(101) surface of α-cristobalite SiO2 with 4.9 Q³ silanols/nm², band of the skeletal bend at C bonded to Mo and O (mixed with the skeletal bend at Mo bonded to five C and O; the highest in wavenumber of 4 such; one mode per cell) at the reacting site after the step Mo(CO)6 → Mo(CO)5* + CO, 1.6 nm² surface cell / r2SCAN+rVV10 (remark: the product may have lower forms) / contribution of the assigned motion to the band 45 %
sapphire (Al2O3), Si-Hf pair (Si_Al–Hf_Al), charge +1, spin 1/2, about C3 symmetry, nucleus: O with 2 Al at 1.80 to 1.81 Å and 1 Hf at 2.04 Å, 2.39 Å from the atom with the most spin, mean of 3 alike / HSE06 hybrid DFT (remark: this charge is never the stable one) / a_iso(¹⁷O) -64.2 MHz / axial component of the ¹⁷O hyperfine tensor, (A∥ − A_iso)/2 -17.0 MHz / CQ(¹⁷O) -2.65 MHz / asymmetry parameter η 0.67 / net spin within the atom's Voronoi cell 0.112 electrons / l = 0 projected spin population in the atom's PAW sphere 0.007 electrons
COH* dissociation into OH* and C* on the Al-terminated Ni2Al3(10-11) surface / optB88-vdW//rev-vdW-DF2 (remark: the same calculation in rev-vdW-DF2 missed its lab check) / ETS − EIS, with the adsorbed reactant as initial state 0.08 eV
4H-SiC, Ge-F pair (Ge_Si–F_C), 4H polytype, charge 0, spin 1/2, on the hexagonal site of Si and the quasi-cubic site of C, about C1 symmetry, nucleus: C with 4 Si at 1.83 to 1.88 Å, 1.83 Å from the atom with the most spin / HSE06 hybrid DFT / A(¹³C) principal value (smallest in magnitude) 22.3 MHz / ¹³C hyperfine principal value A2 (intermediate in magnitude) 22.5 MHz / largest-magnitude principal component of the carbon-13 HFC tensor 30.1 MHz / core-polarization contribution to the ¹³C isotropic hyperfine coupling constant -0.42 MHz
BiSbTe3 [P2/m], Co on Bi's site, an ordered alloy / r2SCAN+rVV10 / QTAIM charge of the Co atom with the defect in the -1 charge state 0.63 e / QTAIM charge of the Co atom with the defect in the -2 charge state 0.42 e
amorphous Ga-Zn mixed oxide with a molar Ga-to-Zn ratio of 1:2, O atom (bonded to 1 Ga and 3 Zn; 3.61 Å from the defect) at interstitial H (charge +1; as a hydroxyl; nearest metals Zn at 2.3 Å, Zn at 2.4 Å, Ga at 2.5 Å, Zn at 2.5 Å and Zn at 2.5 Å) / r2SCAN meta-GGA (remark: not checked against measurements; a learned potential made the glass; without the cell's charged background, about 0.2 eV higher per unit of positive charge; with the core hole its sign may differ) / O 1s XPS binding energy shift (initial-state approximation) referenced to the mean of all O sites in the defect-free film 0.53 eV / O 1s binding energy shift in the initial-state approximation, relative to the same atom without the defect 0.20 eV
(Nb, N) co-substituted perovskite SrTiO3 (1 Nb on Ti sites and 1 N on O sites per 8 formula units), zero-stress geometry in P1, lowest-energy atomic arrangement found, axes chosen so that apc ≤ bpc ≤ cpc / DFT-LDA (remark: the same calculation in r2SCAN+rVV10 missed its lab check; the cell is polar, so this may be a frozen ferroelectric's response; omits the quantum motion that keeps real SrTiO3 non-polar) / fraction of the c-axis ionic permittivity due to the soft mode 0.24
HfZrO4 [Pc], Al on Zr's site next to Ta on Hf's site, polar orthorhombic phase, Hf and Zr in alternate (001) planes, charge -1, spin 1/2, about C1 symmetry, nucleus: Ta with 7 O at 2.01 to 2.29 Å, part of the defect and with the most spin / PBEsol on HSE06 geometries / net spin within the atom's Voronoi cell 0.543 electrons